## α-Al2O3 [R-3c], nearest-neighbor F_O–Hf_Al pair, charge -2, atom: Al with 1 F at 1.82 Å and 5 O at 1.96 to 2.10 Å, 1.8 Å from the defect
HSE06 ΔSCF on r2SCAN geometries results
remark: such values missed their lab check, which had only other elements
binding-energy shift of the Al 2p photoemission peak from its position in the defect-free material: -1.85 eV

## amorphous ZrO2 on amorphous Al2O3, Al atom (bonded to 1 H at 1.64 Å and 4 O at 1.82 to 1.92 Å; bonded to the added H; 2.5 Å into the amorphous Al2O3 from the interface) at interstitial H (charge -1; 3.1 Å into the amorphous Al2O3 from the interface) in a stack
PBEsol ΔSCF on HSE06 geometries results
remark: atoms' shifts narrowly missed their lab check; one small model of the interface; includes a wider rearrangement of the stack; the frozen core made Al's shifts 12% off in test molecules
Al 2p CLS vs. mean BE inside defect-free a-Al2O3: -0.84 eV
initial-state component of the Al 2p binding-energy shift, referenced to the average peak position inside the pristine a-Al2O3: -0.53 eV
Al 2p CLS, screening part (ref. mean line inside defect-free a-Al2O3): -0.31 eV